DFT results

rock-salt MgS (space group Fm-3m), element: Mg | DFT-r2SCAN | average screening contribution to the Mg 2p3/2 shift: 1.53 eV
rhombohedral Ho3Mg2Sb4 (space group R-3m), element: Mg | DFT-r2SCAN | average screening contribution to the Mg 2p3/2 shift: 0.34 eV